{"compound": "BaSrBi2O6", "space_group": "P21", "method": "r²SCAN", "calculated energy band gap [eV]": 0.72}
{"compound": "Cr2Ni9Ga", "space_group": "P4/mmm", "method": "r²SCAN", "free-carrier plasma frequency [eV]": 2.95, "rms Fermi velocity ⟨v_F²⟩^(1/2) [×10⁵ m/s]": 1.93, "ρ·λ [×10⁻¹⁶ Ω m²]": 13.7, "ħω_p,min [eV]": 2.40, "largest principal plasma frequency [eV]": 3.19, "resistivity scaling figure of merit ρλ for the best axis [×10⁻¹⁶ Ω m²]": 11.4}
{"compound": "LaB2O4Cl", "space_group": "P-1", "method": "r²SCAN", "splitting of the top two valence bands [eV]": 0.33}
{"compound": "NaCu2U2S6", "space_group": "P-1", "method": "r²SCAN", "volume [Å^3/atom]": 23.0}